Relaxed structures from a DFT study of Al on In's site at the In core of the 90° Shockley partial in InP (F-43m)

They can include metastable forms and reference structures, such as a clean host or a free molecule. Learned potentials proposed many of the starting structures, and made any amorphous part.

The defect in the dipole's cell (AlIn287P288, charge -2), relaxed in r2SCAN:
576
Lattice="20.4103 -20.5032 0.021 22.9027 20.5032 -0.0398 0 0 16.707" pbc="T T T"
P 21.239 -17.518 0.044
In 23.63 -16.655 0.03
P 16.283 -14.086 0.033
P 23.52 -14.095 0.015
In 18.702 -13.238 0.025
P 11.414 -10.664 0.037
P 18.675 -10.674 0.016
In 13.84 -9.798 0.013
In 21.089 -9.823 0.005
P 21.134 -7.261 0.001
In 8.958 -6.355 0.028
In 16.329 -6.396 0.002
In 30.712 -6.429 -0.005
P 37.694 -3.916 0.012
P 8.864 -3.796 0.027
In 3.976 -2.983 0.034
P 39.781 -0.446 0.001
In 8.216 0.409 0.009
P 36.894 2.938 0.033
In 39.303 3.853 0.013
P 17.44 6.447 -0.013
P 24.598 6.426 -0.017
P 31.886 6.357 0.025
In 19.83 7.293 -0.016
In 27.023 7.268 -0.011
In 34.309 7.252 0.009
P 19.836 9.842 -0.003
P 27.055 9.831 -0.005
In 15.043 10.635 0.008
In 22.236 10.694 -0.007
In 29.476 10.688 0.006
P 22.186 13.248 0.003
P 29.447 13.254 -0.005
In 17.392 14.044 -0.004
In 24.59 14.101 -0.003
P 24.469 16.655 0.001
In 19.644 17.499 0.001
P 3.601 -0.44 0.104
In 1.188 0.435 0.08
In 31.886 3.77 0.064
P 15.007 13.18 0.052
In 33.204 -3.081 0.221
In 14.568 0.586 0.198
P 33.947 -0.612 0.838
In 12.059 0.587 1.414
P 35.974 -0.614 1.811
P 12.74 -3.7 1.919
P 29.993 -0.496 1.916
In 12.666 -6.284 2.034
P 27.216 -3.866 2.042
In 29.617 -3.04 2.041
P 22.93 -0.425 2.042
In 25.376 0.446 1.958
P 11.426 3.024 1.995
P 25.705 2.993 2.04
In 28.168 3.817 2.041
In 6.761 3.895 2.04
In 13.786 3.935 2.038
In 9.075 7.264 2.013
P 17.634 -17.506 2.135
In 20.041 -16.65 2.128
P 19.915 -14.093 2.112
P 27.088 -14.063 2.067
In 15.025 -13.27 2.121
In 22.32 -13.243 2.101
P 15.032 -10.685 2.109
P 22.285 -10.684 2.091
P 29.453 -10.696 2.061
In 31.862 -9.907 2.069
In 10.214 -9.76 2.128
In 17.458 -9.826 2.105
In 24.684 -9.822 2.083
P 31.845 -7.374 2.066
P 17.511 -7.257 2.105
P 24.716 -7.267 2.075
P 10.23 -7.172 2.115
In 19.937 -6.405 2.09
In 27.119 -6.423 2.064
P 5.236 -3.818 2.132
P 20.087 -3.843 2.09
In 36.512 -3.123 2.116
In 22.512 -2.966 2.06
In 15.269 -2.929 2.06
P 15.908 -0.445 2.127
In 18.276 0.432 2.104
In 40.863 0.445 2.113
P 4.404 2.972 2.093
P 18.503 2.989 2.072
In 35.545 3.707 2.1
In 20.897 3.863 2.072
P 35.504 6.315 2.088
P 21.001 6.421 2.078
P 28.243 6.389 2.068
P 13.843 6.468 2.068
In 30.678 7.242 2.114
In 16.246 7.267 2.078
In 23.406 7.282 2.078
P 16.245 9.809 2.094
P 23.436 9.841 2.086
P 30.705 9.825 2.095
In 18.632 10.678 2.09
In 25.849 10.697 2.087
P 18.577 13.228 2.103
P 25.816 13.258 2.09
In 20.966 14.093 2.092
In 28.233 14.125 2.092
P 20.835 16.646 2.097
In 23.223 17.51 2.083
P 22.866 20.059 2.089
In 34.228 -6.546 2.19
In 7.657 -2.915 2.159
In 4.838 0.43 2.163
P 33.023 2.882 2.21
P 34.165 -4.016 2.342
P 7.3 -0.371 2.251
In 32.31 0.403 2.518
P 12.3 -0.414 3.828
In 28.812 0.417 3.979
P 30.623 -4.09 4.109
P 23.667 -3.85 4.146
In 26.073 -2.99 4.125
In 11.641 -2.881 4.092
P 26.421 -0.442 4.097
P 39.569 -0.435 4.119
In 37.072 0.409 4.123
P 14.922 2.972 4.113
P 7.882 3.098 4.148
In 10.272 3.927 4.101
In 24.508 3.853 4.139
P 10.263 6.468 4.108
P 21.235 -17.523 4.214
In 23.632 -16.667 4.203
P 16.271 -14.105 4.205
P 23.508 -14.111 4.189
In 18.691 -13.253 4.198
In 25.902 -13.257 4.173
P 11.418 -10.678 4.208
P 18.671 -10.689 4.188
P 25.851 -10.706 4.169
In 28.25 -9.885 4.153
In 13.829 -9.764 4.186
In 21.084 -9.835 4.18
P 21.13 -7.275 4.172
P 28.239 -7.346 4.152
P 13.853 -7.175 4.158
In 30.654 -6.608 4.159
In 16.305 -6.364 4.189
In 23.535 -6.406 4.16
In 9.031 -6.241 4.21
P 37.668 -3.876 4.244
P 16.423 -3.799 4.192
P 9.07 -3.636 4.217
In 3.941 -2.991 4.209
In 18.89 -2.962 4.173
P 3.56 -0.446 4.193
P 19.351 -0.43 4.234
In 1.144 0.426 4.198
In 14.696 0.4 4.19
In 21.783 0.439 4.166
P 29.35 2.939 4.15
P 22.084 2.991 4.153
P 36.847 2.966 4.176
In 17.31 3.837 4.153
In 39.282 3.831 4.169
P 17.407 6.396 4.169
P 24.617 6.417 4.156
P 31.872 6.363 4.224
In 34.31 7.233 4.182
In 12.658 7.282 4.156
In 19.8 7.266 4.167
In 27.042 7.272 4.159
P 12.644 9.817 4.156
P 19.82 9.822 4.18
P 27.082 9.843 4.168
In 15.052 10.614 4.192
In 22.219 10.686 4.174
In 29.504 10.726 4.181
P 15.023 13.145 4.236
P 22.168 13.242 4.182
P 29.511 13.309 4.173
In 17.379 14.075 4.197
In 24.572 14.096 4.175
P 24.44 16.65 4.175
In 19.615 17.527 4.173
In 31.845 3.783 4.287
In 32.919 -3.146 4.409
In 8.375 0.584 4.404
P 32.198 -0.656 4.924
In 10.857 0.589 5.664
P 30.159 -0.67 5.856
P 29.446 -10.696 6.246
In 27.097 -6.466 6.243
P 27.155 -3.913 6.221
P 20.094 -3.848 6.249
In 29.556 -3.162 6.182
In 22.52 -2.978 6.243
In 40.789 0.423 6.235
In 25.354 0.45 6.228
P 11.441 3.039 6.169
P 18.479 2.98 6.247
P 25.691 2.997 6.237
In 20.887 3.844 6.238
In 28.141 3.838 6.227
In 13.828 3.862 6.218
P 13.841 6.416 6.23
P 20.998 6.406 6.249
In 9.068 7.266 6.209
In 23.405 7.266 6.244
P 22.847 20.077 6.239
P 17.598 -17.518 6.302
In 20.013 -16.671 6.297
P 19.899 -14.109 6.288
P 27.083 -14.075 6.274
In 22.306 -13.26 6.278
In 15.063 -13.227 6.296
P 15.045 -10.652 6.274
P 22.27 -10.7 6.27
In 31.852 -9.889 6.268
In 10.219 -9.774 6.299
In 17.472 -9.818 6.275
In 24.67 -9.84 6.255
P 31.832 -7.358 6.272
P 17.521 -7.256 6.263
P 24.692 -7.287 6.251
P 10.23 -7.184 6.295
In 34.223 -6.529 6.332
In 19.945 -6.405 6.261
In 12.667 -6.297 6.275
P 5.207 -3.85 6.284
P 12.736 -3.711 6.277
In 36.443 -2.988 6.319
In 7.616 -2.928 6.283
In 15.24 -2.908 6.304
P 36.052 -0.453 6.251
P 7.005 -0.439 6.331
P 22.94 -0.439 6.25
In 4.637 0.418 6.32
In 18.099 0.435 6.305
P 4.387 2.976 6.276
In 35.629 3.823 6.306
In 6.759 3.879 6.265
P 28.237 6.403 6.254
P 35.552 6.397 6.272
In 16.232 7.259 6.261
In 30.672 7.256 6.305
P 16.239 9.805 6.286
P 23.433 9.826 6.256
P 30.702 9.834 6.276
In 18.624 10.684 6.268
In 25.846 10.678 6.256
P 18.569 13.236 6.288
P 25.803 13.238 6.257
In 20.955 14.111 6.266
In 28.217 14.1 6.255
P 20.819 16.666 6.267
In 23.209 17.527 6.259
P 34.147 -4.009 6.419
P 15.632 -0.369 6.425
P 33.192 2.968 6.361
In 33.628 0.452 6.694
P 10.591 -0.426 8.048
In 29.174 0.397 8.14
P 26.65 -0.443 8.226
P 25.856 -10.677 8.346
In 28.261 -9.859 8.336
P 28.259 -7.316 8.337
P 13.884 -7.217 8.348
In 23.54 -6.403 8.344
P 30.656 -3.969 8.314
P 16.476 -3.84 8.348
P 23.685 -3.842 8.332
In 18.922 -2.984 8.346
In 26.098 -2.967 8.316
In 11.27 -2.895 8.272
P 19.343 -0.448 8.343
P 39.676 -0.433 8.349
In 21.754 0.441 8.319
P 7.938 2.974 8.328
P 22.069 2.99 8.331
P 29.408 2.952 8.282
P 14.998 3.1 8.333
In 10.291 3.897 8.262
In 17.373 3.904 8.341
In 24.493 3.859 8.325
P 10.258 6.441 8.293
P 17.44 6.447 8.348
P 24.601 6.417 8.338
In 12.659 7.255 8.315
In 19.83 7.295 8.339
In 27.027 7.257 8.346
P 12.65 9.793 8.324
P 27.055 9.821 8.35
In 22.234 10.701 8.343
P 22.18 13.255 8.347
In 24.584 14.107 8.344
P 24.459 16.662 8.337
P 21.222 -17.527 8.385
In 23.616 -16.669 8.381
P 16.275 -14.101 8.385
P 23.508 -14.11 8.366
In 18.69 -13.248 8.379
In 25.891 -13.222 8.35
P 11.418 -10.677 8.393
P 18.67 -10.682 8.367
In 13.837 -9.794 8.372
In 21.084 -9.829 8.359
P 21.13 -7.267 8.353
In 30.657 -6.5 8.353
In 8.951 -6.365 8.385
In 16.327 -6.394 8.357
P 37.631 -3.852 8.409
P 8.856 -3.809 8.388
In 3.967 -2.979 8.381
In 37.197 0.342 8.435
In 1.137 0.422 8.385
In 8.195 0.397 8.409
P 36.863 2.928 8.376
In 31.894 3.761 8.441
In 39.267 3.83 8.364
P 31.889 6.351 8.388
In 34.319 7.231 8.377
P 19.836 9.845 8.35
In 15.039 10.654 8.372
In 29.476 10.679 8.368
P 14.989 13.195 8.421
P 29.442 13.244 8.352
In 17.355 14.107 8.367
In 19.593 17.525 8.356
In 33.005 -3.065 8.493
P 3.568 -0.438 8.451
In 14.525 0.591 8.575
P 33.663 -0.706 8.877
In 12.039 0.611 9.868
P 12.74 -3.683 10.313
P 29.985 -0.511 10.348
In 25.402 0.433 10.315
P 27.091 -14.069 10.424
P 22.281 -10.69 10.445
P 29.457 -10.691 10.421
In 31.867 -9.889 10.429
In 24.679 -9.829 10.438
P 31.855 -7.358 10.423
P 24.707 -7.275 10.432
In 19.94 -6.406 10.443
In 27.109 -6.433 10.423
In 12.665 -6.273 10.405
P 27.198 -3.879 10.412
P 20.095 -3.844 10.442
In 22.522 -2.968 10.419
In 29.596 -3.044 10.408
In 15.275 -2.93 10.418
P 22.947 -0.428 10.393
In 40.868 0.432 10.428
P 4.401 2.971 10.441
P 18.503 2.984 10.428
P 25.715 2.985 10.396
P 11.424 3.061 10.359
In 28.182 3.802 10.398
In 6.765 3.886 10.396
In 20.897 3.859 10.423
In 13.789 3.952 10.395
P 21.002 6.417 10.428
P 28.25 6.379 10.424
P 13.845 6.482 10.425
In 9.075 7.271 10.384
In 16.247 7.28 10.434
In 23.406 7.283 10.427
P 23.435 9.842 10.433
In 18.629 10.691 10.437
In 25.848 10.699 10.435
P 18.573 13.239 10.441
P 25.813 13.261 10.436
In 20.961 14.101 10.435
In 28.23 14.13 10.442
P 20.832 16.649 10.427
In 23.218 17.512 10.423
P 22.874 20.059 10.422
P 17.621 -17.514 10.482
In 20.024 -16.659 10.474
P 19.913 -14.1 10.462
In 15.023 -13.279 10.476
In 22.316 -13.248 10.453
P 15.034 -10.69 10.461
In 10.218 -9.767 10.483
In 17.459 -9.828 10.458
P 17.513 -7.259 10.456
P 10.232 -7.175 10.47
In 34.22 -6.442 10.542
P 5.231 -3.812 10.479
In 7.65 -2.897 10.512
In 36.484 -2.878 10.504
P 15.883 -0.443 10.494
P 36.035 -0.397 10.547
In 4.831 0.428 10.517
In 18.259 0.427 10.463
In 35.578 3.655 10.492
P 35.514 6.286 10.453
In 30.689 7.224 10.483
P 16.243 9.822 10.452
P 30.709 9.813 10.455
P 34.152 -3.914 10.624
P 33.055 2.836 10.561
P 7.297 -0.356 10.658
In 32.399 0.314 10.778
P 12.224 -0.33 12.33
In 28.818 0.42 12.375
In 37.418 0.416 12.444
P 23.511 -14.108 12.541
In 25.904 -13.253 12.525
In 18.709 -13.238 12.55
P 18.681 -10.678 12.542
P 25.856 -10.701 12.523
In 28.255 -9.874 12.51
In 13.831 -9.771 12.537
In 21.093 -9.828 12.534
P 21.136 -7.269 12.528
P 28.25 -7.334 12.51
P 13.859 -7.182 12.513
In 30.664 -6.584 12.51
In 16.309 -6.369 12.542
In 23.541 -6.402 12.518
P 30.649 -4.068 12.473
P 37.702 -3.868 12.54
P 16.432 -3.806 12.544
P 23.674 -3.847 12.511
In 18.897 -2.966 12.524
In 26.083 -2.989 12.499
In 11.619 -2.833 12.47
P 3.561 -0.446 12.545
P 26.425 -0.443 12.473
In 1.152 0.431 12.534
In 21.787 0.44 12.507
P 29.362 2.939 12.517
P 14.921 2.971 12.465
P 22.087 2.991 12.503
P 7.88 3.078 12.504
In 17.308 3.837 12.507
In 10.26 3.919 12.465
In 24.51 3.855 12.486
In 39.307 3.856 12.535
P 17.406 6.394 12.52
P 24.617 6.419 12.505
P 10.267 6.462 12.475
In 34.316 7.222 12.53
In 12.658 7.29 12.515
In 19.8 7.263 12.515
In 27.041 7.276 12.504
P 12.646 9.827 12.515
P 19.822 9.818 12.52
P 27.08 9.848 12.517
In 15.048 10.649 12.542
In 22.219 10.685 12.521
In 29.504 10.73 12.53
P 22.17 13.24 12.523
P 29.51 13.313 12.523
In 17.389 14.094 12.536
In 24.573 14.096 12.522
P 24.44 16.65 12.517
In 19.658 17.522 12.533
P 21.231 -17.52 12.562
In 23.629 -16.665 12.551
P 16.296 -14.084 12.559
P 11.42 -10.685 12.562
In 9.03 -6.236 12.56
P 9.063 -3.632 12.57
In 3.94 -2.989 12.556
P 19.358 -0.435 12.578
P 39.839 -0.434 12.578
In 14.675 0.402 12.564
P 36.911 2.967 12.579
In 31.882 3.719 12.642
P 31.889 6.32 12.586
P 15.021 13.185 12.576
In 32.952 -3.106 12.73
In 8.5 0.578 12.801
P 32.287 -0.62 13.365
Al 10.907 0.632 14.049
P 30.217 -0.632 14.247
In 29.609 -3.119 14.547
P 36.248 -0.463 14.539
P 11.415 2.926 14.506
P 19.916 -14.093 14.644
P 27.087 -14.066 14.627
In 15.073 -13.222 14.643
In 22.322 -13.246 14.632
P 15.051 -10.651 14.625
P 22.283 -10.686 14.625
P 29.457 -10.681 14.602
In 31.86 -9.866 14.625
In 10.217 -9.769 14.646
In 17.477 -9.815 14.628
In 24.682 -9.825 14.609
P 17.526 -7.255 14.617
P 24.711 -7.271 14.607
P 31.854 -7.329 14.624
P 10.231 -7.179 14.644
In 19.948 -6.404 14.615
In 27.117 -6.444 14.6
In 12.67 -6.3 14.623
P 27.205 -3.892 14.59
P 5.203 -3.846 14.636
P 20.094 -3.848 14.605
P 12.748 -3.716 14.615
In 22.516 -2.975 14.599
In 36.535 -3.011 14.625
In 7.611 -2.919 14.633
P 22.927 -0.435 14.601
In 25.329 0.463 14.574
In 40.973 0.455 14.644
P 4.387 2.984 14.627
P 18.484 2.98 14.597
P 25.688 3.007 14.588
In 13.799 3.825 14.568
In 20.89 3.847 14.587
In 6.761 3.886 14.607
In 28.136 3.858 14.568
P 13.826 6.386 14.581
P 20.998 6.408 14.6
P 28.234 6.419 14.604
P 35.559 6.411 14.633
In 16.219 7.244 14.607
In 9.071 7.276 14.566
In 23.405 7.27 14.593
In 30.675 7.253 14.642
P 16.234 9.795 14.625
P 23.431 9.83 14.606
P 30.703 9.834 14.624
In 18.626 10.663 14.611
In 25.844 10.682 14.605
P 18.586 13.212 14.614
P 25.802 13.242 14.608
In 20.972 14.091 14.62
In 28.216 14.105 14.605
P 20.855 16.642 14.622
In 23.24 17.517 14.62
P 22.973 20.073 14.634
P 17.633 -17.505 14.672
In 20.039 -16.652 14.658
In 34.245 -6.493 14.685
In 15.251 -2.914 14.653
P 7.013 -0.433 14.662
In 4.646 0.426 14.664
In 18.12 0.435 14.65
In 35.675 3.844 14.653
P 34.203 -3.953 14.763
P 15.663 -0.378 14.767
P 33.249 2.924 14.752
In 33.915 0.432 15.065
P 10.613 -0.387 16.236
In 29.113 0.435 16.455
In 11.274 -2.873 16.58
P 26.617 -0.428 16.575
In 37.377 0.392 16.617
P 29.395 2.977 16.63
In 10.295 3.863 16.604
P 10.263 6.414 16.636
In 25.902 -13.2 16.701
P 25.877 -10.651 16.699
In 28.283 -9.819 16.688
P 28.308 -7.266 16.69
P 13.889 -7.226 16.691
In 23.544 -6.397 16.696
P 30.792 -3.867 16.675
P 16.477 -3.842 16.702
P 23.688 -3.836 16.685
In 18.92 -2.983 16.699
In 26.098 -2.958 16.661
P 19.352 -0.449 16.693
In 21.753 0.449 16.671
P 7.928 2.981 16.678
P 22.068 2.997 16.683
P 15.001 3.1 16.679
In 17.375 3.905 16.688
In 24.489 3.869 16.674
In 12.658 7.244 16.666
P 12.651 9.784 16.673
